DFT results

Compound	Case	Theory	Remark	Result
amorphous In-Ga-Zn oxide (In:Ga:Zn = 1:2:1)	O atom (bonded to 3 Ga; 3.01 Å from the defect) at interstitial H (charge -1; as H on metal; nearest metals In at 1.8 Å, In at 2.6 Å, In at 3.2 Å, In at 3.4 Å and Ga at 3.4 Å)	LAK on r²SCAN geometries	such values missed their lab check; a learned potential made the glass; usually not the lowest form at this charge	¹⁷O quadrupole coupling C_Q (eQV_zz/h) 5.59 MHz
the gas-phase dissociative ionization e⁻ + HfF4(OMe2) → HfF4 + Me2O⁺ + 2 e⁻	-	ωB97M-V//ωB97X-D3(BJ)	not checked against measurements	thermochemical onset at 0 K 10.66 eV
amorphous In-Ga-Zn oxide (In:Ga:Zn = 3:1:2)	O atom (bonded to 1 In, 2 Ga and 1 Zn at 1.87 to 2.63 Å), defect-free, quenched sample 4	r²SCAN with semicore states	such values missed their lab check; a learned potential made the glass	¹⁷O quadrupole coupling C_Q (eQV_zz/h) 4.28 MHz
gas-phase reaction SnMe3(acac) → SnMe3 + acac	acac: acetylacetonato	a collision-limit estimate on ωB97M(2)//PBE0-D3(BJ)	not checked against measurements	log10(k∞,max/s⁻¹) at 200 °C -15.9; log10(k∞,max/s⁻¹) at 300 °C -9.7; log10(k∞,max/s⁻¹) at 400 °C -5.3
the gas-phase dissociative ionization e⁻ + SiF3(NiPr2) → SiF2(NiPr2) + F⁺ + 2 e⁻	-	B2GP-PLYP-D3(BJ)//ωB97X-D3(BJ)	not checked against measurements	thermochemical onset at 0 K 24.32 eV
O-vacancy defect in low-density a-InGaZnO₄ (4.75 g cm⁻³)	number of atoms: 168, sample index: 1, Fermi level: CBM, reference: ½O₂	DFT-HSE06	a learned potential made the glass; not checked against measurements	formation energy at the most stable site in charge state +2 2.85 eV; formation energy at the most stable site in charge state 0 2.32 eV
reaction Ti(N(CH3)2)3Cp(g) + 3 Al(C2H5)3(g) → Al3Ti(s) + 3 CH3NCH2(g) + 23/2 C2H4(g) + 7/2 H2(g)	-	r²SCAN+rVV10//rev-vdW-DF2	this method missed its lab check, putting depositions too far uphill	ΔE_elec of reaction 13.49 eV; Gibbs reaction energy at 200 °C, all gases at 1 bar each 2.81 eV; Gibbs reaction energy at 300 °C, all gases at 1 bar each 0.89 eV; Gibbs reaction energy at 400 °C, all gases at 1 bar each -1.02 eV
NaCl-type Al₀.₆₇Sc₀.₃₃N with B substituting 12.5% of the cations	zero stress, one Al₂₆Sc₁₆B₆N₄₈ special quasirandom structure (SQS)	HSE06 on r²SCAN+rVV10 geometries	not checked against measurements	E_VBM − E_VBM(wurtzite), aligned at the anions 0.30 eV; CBO with respect to the wurtzite phase (anion-aligned, positive if higher than in wurtzite) -0.19 eV